silver bromide AgBr3 (R-3m) by PET-OMat-S (machine-learned potential) -> bulk modulus 22 GPa
intermetallic PdCuAuIn (Pmmm) by MS2 -> density of states within about 0.2 eV of the Fermi level 0.381 states/eV per atom, mean Fermi velocity 7.453 10⁵ m/s
intermetallic HfPd2Al (P63/mmc) by PET-OMAD-S (machine-learned potential) -> shear modulus (Hill average) 55.92 GPa, Young's modulus (Hill average) 149.4 GPa, elastic constant C11 233.5 GPa, elastic constant C12 124.7 GPa, elastic constant C13 94.23 GPa, elastic constant C33 274.9 GPa
HfTi5C4 (P3m1) by PBEsol -> calculated band gap 0.00 eV
intermetallic In5MnPt6 (Immm) by LDA (remark: doubtful: it includes the strain energy of another functional's geometry) -> formation energy -0.32 eV per atom
intermetallic La2Zn5Al3 (P-4m2), under 3 GPa pressure by PBEsol -> volume 18.7 Å³ per atom
rubidium potassium copper arsenide RbKCuAs (P21/m) by HSE06 -> calculated band gap 1.76 eV
tungsten aluminum indium sulfide W2AlInS8 (Cm) by PET-OMAD-S (machine-learned potential) -> volume 19.0 Å³ per atom
Bi4CaSrBa2Na4 (C2/m) by SevenNet-0 (machine-learned potential) -> lowest optical phonon at the zone centre (negative if imaginary) 25.98 cm⁻¹
intermetallic TlBi2 (P6/mmm) by PBEsol -> volume 30.6 Å³ per atom
Ge6Se5Te (C2/m), +1% [010] uniaxial strain by BEEF-vdW -> volume 25.3 Å³ per atom
Bi6In3SbAs2 (C2/m) by PET-MAD-S 1.6 (machine-learned potential) -> formation energy 0.10 eV per atom